Calculated properties

compound; system; functional; share of the mode's kinetic energy (on the defect's H); share of the mode's kinetic energy (on an O 2.27 Å from the defect's H); share of the mode's kinetic energy (on an O 2.25 Å from the defect's H)
ferroelectric orthorhombic HfO₂; aluminum-hydrogen pair (Al_{Hf}–Hᵢ), charge -2, C1 symmetry, local vibrational mode: the 2nd highest of 3; r²SCAN; 0.93; 0.02; 0.02